Calculated properties

At the HSE06 hybrid DFT level, Al2 Se2 Te1 (#9) shows a theoretical least direct gap of 1.94 eV.
At the r2SCAN meta-GGA level, Cd1 Pb3 Zr5 (#193) shows a density of 9.66 g/cm³, an energy above competing phases of -10 meV/atom, a cohesive energy of 4.57 eV/atom and a states at Fermi level of 0.66 per eV per atom.
At the r2SCAN meta-GGA level, Ba2 Hf1 O4 (#139) shows a shear modulus of 62 GPa and a Young's modulus of 159 GPa.
According to r2SCAN meta-GGA, Ti3V2Ge3 (P63/mcm) has a magnetic moment of 0.00 μB/atom.